Calculated properties

Crystal & Functional & Remark & Result \\
\hline
homogeneous gas-phase protolytic reaction between MoO$_2$I$_2$ and H$_2$O$_2$ producing MoO$_2$(OOH)I and HI & transition-state theory with Eckart tunneling on r2SCAN-D4//ωB97X-D3(BJ) & the same calculation in ωB97M-V missed its lab check on rates & log₁₀ of the rate coefficient in cm³ molecule⁻¹ s⁻¹ at 100 °C in the high-pressure limit -18.4; log₁₀ of the rate coefficient in cm³ molecule⁻¹ s⁻¹ at 200 °C in the high-pressure limit -17.6; log₁₀ of the rate coefficient in cm³ molecule⁻¹ s⁻¹ at 300 °C in the high-pressure limit -17.1; log₁₀ of the rate coefficient in cm³ molecule⁻¹ s⁻¹ at 400 °C in the high-pressure limit -16.7 \\
the gas-phase insertion SiHCl3 + SiHCl → SiH2ClSiCl3 & ωB97X-D3(BJ) & - & r(Si···H) in the product (cleaved bond) 3.15 Å; Mayer bond order (MBO) of the cleaved Si–H bond in the product 0.00; Si-Si distance (new bond in the product) 2.32 Å; Si-Si Mayer bond order (new bond in the product) 0.91; new Si–H bond length in the product 1.48 Å; Mayer bond order of the new Si-H bond in the product 0.94 \\